Simulation summary

Hf1 Pd1 Rh1 Zn1 (#216) by r2SCAN => number of electrons in occupied 3d states per Zn atom 10, occupied Zn 3d band centre relative to E_F -7.41 eV
yttrium molybdate (Y2Mo3O12) (#15) by r2SCAN => energy spacing of the two uppermost valence bands 0.00 eV